crystal & symmetry & system & theory & remark & result \\
\hline
TiAlN$_{2}$ & I4$_{1}$/amd & Ta$_\text{i}$ center, an ordered alloy & optB86b-vdW on r2SCAN geometries & not checked against measurements; it pushes an atom of Al off its site & solution energy of Ta relative to bulk Ta 8.32 eV \\
interstitial Pb in amorphous Si$_{3}$N$_{4}$ & - & charge +1, Fermi level at mid-gap, mean over cells' lowest sites & r²SCAN & not checked against measurements; a learned potential made the glass; the guest binds to a flaw of the glass in some cells; charge or spin leaves the guest in some cells & solution energy (atomic Pb reference) -0.23 eV \\
ZrB$_{2}$ & P6/mmm & Fe$_\text{B}$ center & PBEsol on r2SCAN geometries & not checked against measurements; may not be converged with the cell's size & heat of solution of iron (references: bulk Fe and bulk B) 4.02 eV \\
TiSi & Pnma & interstitial Br, most stable site, Br taken from Br2 gas & PBEsol on rescaled r2SCAN geometries & not checked against measurements; the lowest interstitial has a host atom off its site, which may take a high barrier to reach; in the undisturbed crystal it would dissolve less, bind to vacancies more strongly and perhaps move faster; the small cell strains the interstitial, raising its energy & E$_{sol}$ (no ZPE) 5.97 eV; ΔE$_{sol}$ (with r2SCAN ZPE correction) 6.00 eV \\
interstitial Ni in amorphous LaAlO$_{3}$ & - & charge -1, Fermi level at mid-gap, mean over cells' lowest sites & HSE06 on r2SCAN geometries & not checked against measurements; a learned potential made the glass; charge or spin leaves the guest in some cells & solution energy (atomic Ni reference) 0.07 eV \\
Mo$_{3}$Si & Pm-3n & C bound to the Si vacancy, C next to 6 Mo, including the vacancy's formation, C taken from diamond, removed Si referred to the pure element & r2SCAN+rVV10 on rescaled r2SCAN geometries & not checked against measurements & E$_{sol}$ (no ZPE) 4.76 eV \\
WSi$_{2}$ & I4/mmm & Rh$_\text{W}$ center & RPBE on r2SCAN geometries & not checked against measurements; may not be converged with the cell's size & heat of solution of rhodium (references: bulk Rh and bulk W) 0.75 eV \\
W & Im-3m & Ca on W's site & optB86b-vdW on r2SCAN geometries & not checked against measurements & solution energy of Ca relative to bulk Ca 2.89 eV \\
interstitial Au in amorphous La$_{2}$O$_{3}$ & - & charge +1, Fermi level at mid-gap, mean over cells' lowest sites & DD-PBE0 on r2SCAN geometries & not checked against measurements; a learned potential made the glass; the glass settled further in some cells & solution energy (atomic Au reference) -2.09 eV \\
an extra Ir atom in amorphous MgAl2O4 & - & charge 0, mean over cells' lowest sites & r2SCAN+rVV10 on r2SCAN geometries & not checked against measurements; a learned potential made the glass & solution energy referenced to bulk Ir 4.52 eV; solution energy (atomic Ir reference) -3.06 eV \\
RuSi & Pm-3m & Nb$_\text{Ru}$ center, rich limits set by the pure elements or spontaneous vacancies, ignoring other compounds & PBEsol on r2SCAN geometries & not checked against measurements; may not be converged with the cell's size & defect formation energy of dissolved Nb, Ru-rich chemical potentials, bulk Nb reference 0.85 eV; defect formation energy of dissolved Nb, Si-rich chemical potentials, bulk Nb reference -0.07 eV \\
Ru2Al3 & I4/mmm & B trapped at a vacancy of Al, the lowest of the inequivalent Al sites, B next to 4 Ru and 1 Al, including the vacancy's formation, B taken from α-rhombohedral B, removed Al referred to the pure element & r2SCAN+rVV10 on rescaled r2SCAN geometries & not checked against measurements & E$_{sol}$ (no ZPE) 1.37 eV \\
Mo$_{3}$Al & Pm-3n & Ar$_\text{i}$ center, most stable site, Ar next to 3 Mo and 2 Al, Ar taken from Ar gas & RPBE on rescaled r2SCAN geometries & not checked against measurements & E$_{sol}$ (no ZPE) 12.57 eV; ΔE$_{sol}$ (with r2SCAN ZPE correction) 12.62 eV \\
Nb4N3 & I4/mmm & Bi on Nb's site, the lowest of the inequivalent sites, rich limits set by the pure elements or spontaneous vacancies, ignoring other compounds & r²SCAN & not checked against measurements & defect formation energy of dissolved Bi, Nb-rich chemical potentials, bulk Bi reference 5.89 eV; defect formation energy of dissolved Bi, N-rich chemical potentials, bulk Bi reference 4.26 eV \\
Ti$_{2}$AlC & P6$_{3}$/mmc & Ca$_\text{Ti}$ center & r²SCAN & not checked against measurements & heat of solution of calcium (references: bulk Ca and bulk Ti) 3.20 eV \\
NbB$_{2}$ & P6/mmm & Mn$_\text{Nb}$ center & optB86b-vdW on r2SCAN geometries & not checked against measurements & heat of solution of manganese (references: bulk Mn and bulk Nb) 1.50 eV \\
Os & P6$_{3}$/mmc & N$_\text{i}$ center, most stable site, N next to 4 Os, N taken from NH3 with release of H2 & r2SCAN+rVV10 on rescaled r2SCAN geometries & the same calculation in r2SCAN missed its lab check on heats of solution & E$_{sol}$ (no ZPE) 4.20 eV; ΔE$_{sol}$ (with r2SCAN ZPE correction) 3.83 eV \\
ScAl & Pm-3m & Si$_\text{Sc}$ center, rich limits set by the pure elements or spontaneous vacancies, ignoring other compounds & r²SCAN & not checked against measurements; may not be converged with the cell's size & defect formation energy of dissolved Si, Sc-rich chemical potentials, bulk Si reference 1.62 eV; defect formation energy of dissolved Si, Al-rich chemical potentials, bulk Si reference 0.64 eV \\
interstitial Ni in amorphous La$_{2}$O$_{3}$ & - & charge +1, Fermi level at mid-gap, mean over cells' lowest sites & HSE06 on r2SCAN geometries & not checked against measurements; a learned potential made the glass; the glass settled further in some cells & solution energy (atomic Ni reference) -3.64 eV \\
Ni$_{2}$Al$_{3}$ & P-3m1 & vanadium atom occupying a nickel lattice site, rich limits set by the pure elements or spontaneous vacancies, ignoring other compounds & PBEsol on r2SCAN geometries & not checked against measurements & defect formation energy of dissolved V, Ni-rich chemical potentials, bulk V reference 3.02 eV; defect formation energy of dissolved V, Al-rich chemical potentials, bulk V reference 1.47 eV \\
interstitial Ru in amorphous Sc$_{2}$O$_{3}$ & - & charge +1, Fermi level at mid-gap, mean over cells' lowest sites & HSE06 on r2SCAN geometries & not checked against measurements; a learned potential made the glass & solution energy (atomic Ru reference) -2.95 eV \\
Nb & Im-3m & Li on Nb's site & r²SCAN & not checked against measurements & solution energy of Li relative to bulk Li 1.41 eV \\
V$_{2}$AlC & P6$_{3}$/mmc & Ag$_\text{C}$ center & r²SCAN & not checked against measurements & defect formation energy of dissolved Ag, carbon chemical potential from diamond, Ag from its bulk 8.16 eV \\
Ti2N & P42/mnm & interstitial Br, most stable site, Br next to 8 Ti and 4 N, Br taken from HBr with release of H2 & r²SCAN & not checked against measurements & E$_{sol}$ (no ZPE) 4.42 eV; solution energy E$_{sol}$ including zero-point energy 4.43 eV \\
La$_{2}$Si$_{2}$O$_{7}$ glass & - & one H2O molecule, at one cell's lowest site, centred 2.52 Å from the nearest atom of the undisturbed glass, closest contact H to O 1.66 Å & rev-vdW-DF2 on r2SCAN+rVV10 geometries & not checked against measurements; a learned potential made the glass; for the intact gas, which may also react with the glass & insertion energy (from the gas phase, negative when bound) -0.92 eV \\
CoSi$_{2}$ & Fm-3m & K$_\text{Si}$ center, rich limits set by the pure elements or spontaneous vacancies, ignoring other compounds & r²SCAN & not checked against measurements & defect formation energy of dissolved K, Co-rich chemical potentials, bulk K reference 5.63 eV; defect formation energy of dissolved K, Si-rich chemical potentials, bulk K reference 6.24 eV \\
OsAl & Pm-3m & Sb$_\text{Os}$ center & RPBE on r2SCAN geometries & not checked against measurements & heat of solution of antimony (references: bulk Sb and bulk Os) 1.78 eV \\
Ta$_{4}$N$_{3}$ & I4/mmm & Si$_\text{i}$ center, vacancy-ordered rock-salt structure & PBEsol on r2SCAN geometries & not checked against measurements & solution energy of Si relative to bulk Si 3.66 eV \\
Cu & Fm-3m & La$_\text{Cu}$ center & PBEsol on r2SCAN geometries & not checked against measurements & solution energy of La relative to bulk La 2.05 eV \\
RuAl & Pm-3m & Re$_\text{Al}$ center & RPBE on r2SCAN geometries & not checked against measurements & heat of solution of rhenium (references: bulk Re and bulk Al) 0.95 eV \\
RuTi & Pm-3m & Zr$_\text{Ru}$ center & RPBE on r2SCAN geometries & not checked against measurements; may not be converged with the cell's size & heat of solution of zirconium (references: bulk Zr and bulk Ru) 2.69 eV \\
IrSi & Pnma & Fe$_\text{Si}$ center & RPBE on r2SCAN geometries & not checked against measurements & heat of solution of iron (references: bulk Fe and bulk Si) 2.37 eV \\